Task: estimate the PBE0-D3(BJ)/SMD//B3LYP-D4 result for the silicon nitride wet-etch step in which water, aided by H3PO4, cleaves the Si-N bond of the model cluster Si(NHSiH3)2F-NHSiH3 in aqueous solution (plus 3 explicit H2O, etchant conc. 1 M, proceeding associatively) (remark: this method missed its lab check).
Answer: TS7 Gibbs energy relative to the reactant asymptote, Si-N bond rupture, 25 °C 38.1 kJ/mol